Calculated properties

tetragonal Co₂Pd (#140) by DFT (PBEsol) -> density of states within about 0.2 eV of the Fermi energy 1.225 states/eV per atom, spin polarization near the Fermi level -77.04 %, maximum local spin moment 1.861 μB
monoclinic Mo₄S₅Se₃ (#8), -3.6% (100) biaxial strain by HSE06@PBE -> calculated band-gap energy 1.28 eV
orthorhombic MgAg (#63) by DFT (r2SCAN) -> ΔHf -0.16 eV atom⁻¹ [measured: MgAg (Pm-3m): formation enthalpy -37 kJ/mol]
MoCoSi (P-62m), -0.75% uniaxial strain along [11-20] by DFT (PBE) -> volume per atom 12.7 Å³ per atom
Ge3Si3Sb8 (Pm) by DFT (PBEsol) -> ΔHf 0.34 eV atom⁻¹
cubic SiSn (#225) by DFT (LDA) -> total energy with respect to the Pmma structure -60.82 meV/atom
tetragonal Hf₂ZrNbSe₈ (#115) by DFT (LDA) (remark: doubtful: it includes the strain energy of another functional's geometry) -> ΔHf -0.90 eV atom⁻¹
MoSe₂, freestanding sheet, uniaxial ε = +1% along the shortest lattice translation by DFT (PBEsol) -> strain energy 1.010 meV/atom, uniaxial stress as force per unit width (positive for tension) 1.084 N/m
rhombohedral Cd₃Zn₄S₄Se₃ (#160) by SevenNet-l3i5+D3(BJ) (machine-learned potential) -> elastic constant C44 11.08 GPa
Ruddlesden-Popper Sr2ZrO4 (I4/mmm), at 12 GPa by MS2 -> calculated band-gap energy 3.60 eV
rhombohedral Li₁₆Nb₂N₈O (#148) by AM05 -> calculated lowest direct band-gap energy E_dir 3.492 eV
monoclinic MoSe₃ (#11) by DFT (LDA) (remark: without LO-TO splitting) -> highest phonon wavenumber at q = 0 (without LO–TO splitting) 369 cm-1